First-principles data

r2SCAN+rVV10 run on BaSrMgBi2 (Cmc21) finished: stiffness matrix element C11 = 72.1 GPa, stiffness matrix element C12 = 26.4 GPa, stiffness matrix element C13 = 20.8 GPa, stiffness matrix element C22 = 56.5 GPa, stiffness matrix element C23 = 18.8 GPa, stiffness matrix element C33 = 33.7 GPa
r2SCAN+U run on BaLuFe4O7 (P21) finished: stiffness matrix element C11 = 158 GPa, stiffness matrix element C12 = 110 GPa, stiffness matrix element C13 = 77.8 GPa, stiffness matrix element C22 = 183 GPa, stiffness matrix element C23 = 104 GPa, stiffness matrix element C33 = 172 GPa
DFT-r2SCAN run on ScMgHfFe (P4mm) finished: stiffness matrix element C11 = 156 GPa, stiffness matrix element C12 = 30.8 GPa, stiffness matrix element C13 = 58.3 GPa, stiffness matrix element C33 = 69.5 GPa, stiffness matrix element C44 = 54.7 GPa, stiffness matrix element C66 = 23.6 GPa
DFT-r2SCAN run on ScZrMn4 (F-43m) finished: stiffness matrix element C11 = 162 GPa, stiffness matrix element C12 = 30.1 GPa, stiffness matrix element C44 = 84.0 GPa
DFT-r2SCAN run on YIrGa (Pnma) finished: stiffness matrix element C44 = 63.4 GPa, stiffness matrix element C55 = 32.9 GPa, stiffness matrix element C66 = 16.6 GPa
DFT-r2SCAN run on La3IrIn (P21/m) finished: stiffness matrix element C46 = 1.2 GPa
r2SCAN+rVV10 run on silver tetrachloroaluminate (I-4) finished: stiffness matrix element C16 = -2.4 GPa
DFT-r2SCAN run on Zr2TiAuN (P4/mmm) finished: stiffness matrix element C11 = 324 GPa, stiffness matrix element C12 = 92.3 GPa, stiffness matrix element C13 = 95.3 GPa, stiffness matrix element C33 = 348 GPa, stiffness matrix element C44 = 74.4 GPa, stiffness matrix element C66 = 75.6 GPa
DFT-r2SCAN run on K3PO4 (Pnma) finished: stiffness matrix element C11 = 66.8 GPa, stiffness matrix element C12 = 28.9 GPa, stiffness matrix element C13 = 36.2 GPa, stiffness matrix element C22 = 65.4 GPa, stiffness matrix element C23 = 28.6 GPa, stiffness matrix element C33 = 65.0 GPa
r2SCAN+rVV10 run on C10H12N2O4Zn (P2/c) finished: stiffness matrix element C44 = 11.3 GPa, stiffness matrix element C55 = 24.3 GPa, stiffness matrix element C66 = 9.6 GPa, stiffness matrix element C15 = -14.6 GPa, stiffness matrix element C25 = -7.4 GPa, stiffness matrix element C35 = -9.9 GPa
DFT-r2SCAN run on Zr3Cu4Si4 (Immm) finished: stiffness matrix element C11 = 278 GPa, stiffness matrix element C12 = 118 GPa, stiffness matrix element C13 = 86.1 GPa, stiffness matrix element C22 = 257 GPa, stiffness matrix element C23 = 78.5 GPa, stiffness matrix element C33 = 310 GPa
DFT-r2SCAN run on Mg4Pd2In5 (P2/m) finished: stiffness matrix element C44 = 29.1 GPa, stiffness matrix element C55 = 21.0 GPa, stiffness matrix element C66 = 21.6 GPa, stiffness matrix element C15 = -11.8 GPa, stiffness matrix element C25 = 4.8 GPa, stiffness matrix element C35 = -3.2 GPa
DFT-r2SCAN run on BaSr5Ca2 (Pbam) finished: stiffness matrix element C11 = 22.8 GPa, stiffness matrix element C12 = 3.0 GPa, stiffness matrix element C13 = 11.2 GPa, stiffness matrix element C22 = 22.1 GPa, stiffness matrix element C23 = 10.4 GPa, stiffness matrix element C33 = 14.7 GPa
r2SCAN+rVV10 run on antifluorite dirubidium telluride finished: stiffness matrix element C11 = 20.9 GPa, stiffness matrix element C12 = 9.7 GPa, stiffness matrix element C44 = 5.1 GPa
DFT-r2SCAN run on CuScS2 (C2/m) finished: stiffness matrix element C11 = 151 GPa, stiffness matrix element C12 = 63.8 GPa, stiffness matrix element C13 = 44.5 GPa, stiffness matrix element C22 = 164 GPa, stiffness matrix element C23 = 30.0 GPa, stiffness matrix element C33 = 116 GPa
DFT-r2SCAN run on CaLaRh2As2 (Imm2) finished: stiffness matrix element C11 = 138 GPa, stiffness matrix element C12 = 63.4 GPa, stiffness matrix element C13 = 92.2 GPa, stiffness matrix element C22 = 137 GPa, stiffness matrix element C23 = 94.2 GPa, stiffness matrix element C33 = 178 GPa